Calculated properties

According to DFT (r2SCAN), an O vacancy with added H and Cl near the interface of SiO2 on Si(001) (model 2) (Si side of interface 1, d = 0.8 Å) (remark: one site in one model; not checked against measurements) has a binding energy (positive if bound) relative to free H and Cl atoms, charge 0 before and after of 4.86 eV, a binding energy (positive if bound) relative to a free H atom and a free Cl atom (Fermi level at the VBM of Si) of 4.86 eV, a binding energy (positive if bound) relative to a free H atom and a free Cl atom (Fermi level at mid-gap of Si) of 4.86 eV and a binding energy (positive if bound) relative to a free H atom and a free Cl atom (Fermi level at the CBM of Si) of 4.86 eV.